Calculated properties

Formula & System & Functional & Remark & Result \\
\hline
pristine Cu(111) & reaction HfCp(NMe2)3 → C11H22HfN3* + H* (by C-H scission; HfCp(NMe2)3 = (cyclopentadienyl)tris(dimethylamido)hafnium) at a full inhibitor layer of CF3COOH (bound by CF3COOH → C2O2F3* + ½ H2; 6.1 per nm²), 1.48 nm² periodic slab model & rev-vdW-DF2//r2SCAN+rVV10 & not checked against measurements; a higher saddle may lie on the way; a surface atom is drawn up, over an unknown barrier; an unconfirmed saddle; the adsorbed precursor is ionized, so this holds only at about one per cell; the inhibitors move aside, over an unknown barrier & activation barrier relative to the adsorbed state 2.72 eV \\
bare Si(001)-(2×1) surface, biaxial strain −3.0% & reaction SiHCl3(g) → SiHCl2* + Cl* (dissociative adsorption; the two halves go to the two atoms of one dimer) at whichever two nearby dimer atoms give the lowest path (bare Si and bare Si), 2.22 nm² simulation cell & r2SCAN+rVV10 & this method missed its lab check on barriers & Ea from the adsorbed state 0.19 eV; relative energy of the transition state (zero = separated reactants) -0.23 eV; reverse barrier 2.17 eV; maximum uphill energy along the reaction pathway, from any state to any later one 0.19 eV \\
stepped (000-1) surface of 4H-SiC (bilayer step height), all other surface sites capped by H & reaction PH2* → PH* + H* (decomposition of an adsorbed fragment; the group's H moves to a surface Si atom that is two bonds from its site) at two neighbouring atoms of a step's edge (Si-PH2 and bare Si), 2.62 nm² simulation cell & ωB97M-V//r2SCAN+rVV10 with a CCSD(T) cluster correction & r2SCAN+rVV10 missed its lab check on barriers & activation energy barrier (Ea) 0.53 eV; reverse barrier 0.92 eV \\
a-HfO2 (6.7 OH/nm²) & reaction C4H4N* + H2O → pyrrole + OH* at a full inhibitor layer of pyrrole (bound by pyrrole + OH* → C4H4N* + H2O; 3.3 per nm²), 1.19 nm² periodic slab model & optB88-vdW//r2SCAN+rVV10 & r2SCAN+rVV10 missed its lab check on layers' densities and losses; a higher saddle may lie on the way; one patch of a glass that a learned potential made & activation barrier relative to the adsorbed state 0.69 eV; ΔETS (vs. separated reactants) -0.32 eV \\
α-cristobalite SiO2(101) surface with a single-silanol density of 4.9 nm⁻² & reaction O-HfCl3* + H2O2 → O-HfCl2(OOH)* + HCl (co-reactant's ligand exchange; following O-H* + HfCl4 → O-HfCl3* + HCl; the grafted Hf is bonded to one O and one OH of the surface), 1.63 nm² simulation cell & r2SCAN+rVV10 & this method missed its lab check on barriers & Ea from the adsorbed state 0.89 eV; relative energy of the transition state (zero = separated reactants) -0.14 eV; activation energy of the reverse reaction starting from the adsorbed products 0.04 eV; energetic span δE, max(Ej − Ei) with state j after state i, desorption included 1.02 eV \\
otherwise H-terminated 1 ML Ge on Si(001)-(2×1) & reaction SiHCl* → Si* + HCl(g) (elimination from an adsorbed fragment; the group's Cl leaves with one of its own H atoms) bridging the two atoms of one dimer (Ge and Ge), 2.36 nm² simulation cell & r2SCAN+rVV10 & not checked against measurements & activation energy barrier (Ea) 2.63 eV; activation energy of the reverse reaction starting from the adsorbed products 0.30 eV \\
pristine C54-TiSi2(001) & reaction C3H9Si* + H2O → C3H10Si + OH* at a full inhibitor layer of (dimethylamino)trimethylsilane (bound by SiMe3(NMe2) → SiC3H9* + C2H6N*; 1.3 per nm²), 1.57 nm² periodic slab model & r2SCAN+rVV10 & this method missed its lab check on layers' densities and losses; the slab has a lower form & activation barrier relative to the adsorbed state 0.60 eV; ΔETS (vs. separated reactants) -0.10 eV; reaction energy from the separated reactants to the adsorbed products -1.35 eV; net reaction energy with reactants and products at infinite separation -0.69 eV; desorption energy of the gaseous by-product 0.66 eV \\
Cu2O(100) with 5.6 bridging OH/nm² (model of native copper oxide) & reaction O-H* + MoCp2H2 → O-MoH(C5H5)2* + H2 (MoCp2H2 = bis(cyclopentadienyl)dihydridomolybdenum), 1.43 nm² periodic slab model & HSE06-D3(BJ)//r2SCAN+rVV10 & r2SCAN+rVV10 missed its lab check on barriers; a higher saddle may lie on the way; an unconfirmed saddle & activation barrier relative to the adsorbed state 2.72 eV; ΔETS (vs. separated reactants) 1.54 eV \\
bare TiN(100) & etch step NF3(g) → 2 F (each on 1 Ti) + NF (on 2 Ti) (NF3 breaking its N-F bond), 1.16 nm² cell & r2SCAN+rVV10 & not checked against measurements; no saddle was found; the barrier from the intact adsorbed state is unknown & energy barrier from the start of the reaction path 0.00 eV \\
pristine W(110) & reaction Mo(MeCp)(CO)2(NO) → Mo(MeCp)(CO)(NO)* + CO* (Mo(MeCp)(CO)2(NO) = dicarbonyl(methylcyclopentadienyl)(nitrosyl)molybdenum), 1.13 nm² periodic slab model & RPBE//r2SCAN+rVV10 & r2SCAN+rVV10 missed its lab check on barriers; the adsorbed molecule has a nearly broken bond & activation barrier relative to the adsorbed state 0.39 eV \\
AlN(10-10), outermost Al atoms each bonded to one NH2, outermost N atoms each bonded to one H & reaction N-AlCl2* + H → N-AlCl* + HCl (ligand's removal by a hydrogen atom; following N-H* + AlCl3 → N-AlCl2* + HCl; the grafted Al is bonded to one N and two NH2 of the surface), 0.93 nm² simulation cell & HSE06-D3(BJ)//r2SCAN+rVV10 & not checked against measurements & Ea from the adsorbed state 0.88 eV; relative energy of the transition state (zero = separated reactants) 0.84 eV; activation energy of the reverse reaction starting from the adsorbed products 0.10 eV; energetic span δE, max(Ej − Ei) with state j after state i, desorption included 0.98 eV \\
disordered RuO2 layer on Ru(0001), with 3.8 OH per nm² (a model of ruthenium's native oxide) & reaction O-H* + RuO4 → O* and (RuO4·H)*, 1.57 nm² periodic slab model & rev-vdW-DF2//r2SCAN+rVV10 & r2SCAN+rVV10 missed its lab check on barriers; a structure isn't fully relaxed; includes a rearrangement of the surface; its electronic state is in doubt; one patch of a glass that a learned potential made; other bonds change too & activation barrier relative to the adsorbed state 0.95 eV \\
otherwise clean Al0.5Ga0.5As(110) & reaction H* + H* → H2(g) (recombinative desorption) at two bonded surface atoms (Ga-H and As-H), 1.36 nm² cell & HSE06-D3(BJ)//r2SCAN+rVV10 & r2SCAN+rVV10 missed its lab check on barriers; a higher saddle may lie on the way; one random arrangement of the alloy & activation energy barrier (Ea) 1.44 eV; activation energy of the reverse reaction starting from the adsorbed products 1.35 eV \\
H/Ge(100)-(2×1) at one H per dimer atom & reaction SnCl4 → SnCl3* + Cl*, 1.28 nm² periodic slab model & optB88-vdW//r2SCAN+rVV10 & r2SCAN+rVV10 missed its lab check on barriers; a lower path may exist & activation barrier relative to the adsorbed state 1.19 eV; ΔETS (vs. separated reactants) 0.66 eV \\
(110)-oriented rutile TiO2 with a bare surface & etch step PF3(g) → F (on 1 Ti) + PF2 (on 1 O and 1 Ti) (PF3 breaking its P-F bond), in-plane supercell area: 1.15 nm2 & rev-vdW-DF2//r2SCAN+rVV10 & not checked against measurements; sensitive to the slab's thickness & Ea from the adsorbed state 0.82 eV; apparent activation barrier relative to the separated reactants 0.34 eV; reverse barrier 1.80 eV; effective activation energy Ea,eff (largest uphill climb from any state to a later one) 0.82 eV \\
amorphous Al2O3 with 7.2 OH per nm² & reaction O-H* + Ru(EtCp)2 → O-Ru(EtCp)* + EtCpH (Ru(EtCp)2 = bis(ethylcyclopentadienyl)ruthenium), 1.11 nm² cell & optB88-vdW//r2SCAN+rVV10 & r2SCAN+rVV10 missed its lab check on barriers; includes a surface proton's move; one patch of a glass that a learned potential made; the slab has a lower form & activation barrier relative to the adsorbed state 1.88 eV \\
Si4O5N2 (amorphous) & reaction Si-N + NH3 → Si-NH2 + H-N of one molecule with one Si-N bond, for a single 1.81 Å bond selected for its low transition-state energy, attacked Si coordinated by 2 O and 2 N, leaving N by 3 Si at 86° and 150° to that bond & r2SCAN on r2SCAN+rVV10 geometries & barely checked against measurements; a learned potential made the glass; other bonds change too; probably about 0.2 eV too low, to judge by coupled cluster on molecules; includes the molecule's move from another atom, where it may react more easily & ETS − E(lowest state of the molecule beside the bond) 1.11 eV \\
amorphous MoO3, OH coverage 4.1 nm⁻² (native MoOx model) & reaction O-H* + RuO4 → O-RuO3(OH)*, 1.46 nm² periodic slab model & rev-vdW-DF2//r2SCAN+rVV10 & r2SCAN+rVV10 missed its lab check on barriers; from a constrained structure, not a true saddle; one patch of a glass that a learned potential made & activation barrier relative to the adsorbed state 0.81 eV; ΔETS (vs. separated reactants) 0.45 eV \\
bare Pd(111) & etch step NF3(g) → F (on 3 Pd) + NF2 (on 1 Pd) (NF3 breaking its N-F bond), 1.05 nm² cell & RPBE//r2SCAN+rVV10 & not checked against measurements; its electronic state is in doubt & Ea from the adsorbed state 0.24 eV; apparent activation barrier relative to the separated reactants 0.59 eV; reverse barrier 1.24 eV; effective activation energy Ea,eff (largest uphill climb from any state to a later one) 0.59 eV \\
pristine Mo(110) & reaction Si(NCO)4 → Si(NCO)3* + NCO*, 1.12 nm² periodic slab model & r2SCAN+rVV10 & this method missed its lab check on barriers & activation barrier relative to the adsorbed state 0.97 eV; ΔETS (vs. separated reactants) -4.20 eV \\
InF3(01-12) & ligand transfer F* + AlCl(CH3)2 → Cl* + AlF(CH3)2, which hands Cl to a top In atom (originally bonded to 6 F), in-plane supercell area: 1.17 nm2 & HSE06-D3(BJ)//r2SCAN+rVV10 & r2SCAN+rVV10 missed its lab check on barriers; a higher saddle may lie on the way; a lower path may exist; the barrier may be largely the molecule's release from another site; the saddle may be that of another motion & Ea from the adsorbed state 0.99 eV; apparent activation barrier relative to the separated reactants -1.15 eV \\
β-Si3N4(0001) slab carrying 6.0 OH and 6.0 NH surface groups per nm² & reaction O-H* + MoCp2H2 → O-MoH2(C5H5)* + CpH (MoCp2H2 = bis(cyclopentadienyl)dihydridomolybdenum), 1.50 nm² periodic slab model & HSE06-D3(BJ)//r2SCAN+rVV10 & r2SCAN+rVV10 missed its lab check on barriers; the slab has a lower form & activation barrier relative to the adsorbed state 1.76 eV; ΔETS (vs. separated reactants) 0.83 eV \\
clean Si(001)-2×1, with one Sn atom just under the site & reaction SiH4(g) → SiH3* + H* (dissociative adsorption) at the two atoms of one dimer (bare Si and bare Si), 2.36 nm² cell & HSE06-D3(BJ)//r2SCAN+rVV10 & r2SCAN+rVV10 missed its lab check on barriers & Ea from the adsorbed state 0.23 eV; relative energy of the transition state (zero = separated reactants) -0.23 eV; reverse barrier 2.08 eV \\
clean (10-10) facet of GaN & etch step COF2(g) → COF (on 1 Ga and 1 N) + F (on 1 Ga) (COF2 breaking its C-F bond), lateral cell size: 0.99 nm² & HSE06-D3(BJ)//r2SCAN+rVV10 & not checked against measurements; a barrierless path may exist; the path starts from an adduct; the saddle covers only a later part of the step & Ea (from the adsorbed state) 0.53 eV; transition state energy ETS referenced to the free reactants -1.61 eV \\